First-principles data

Crystal	Symmetry	Theory	Average first-shell bond length around the Ga site [Å]
Sr2Ca2Ga3GeN4	Pm	PBEsol	1.853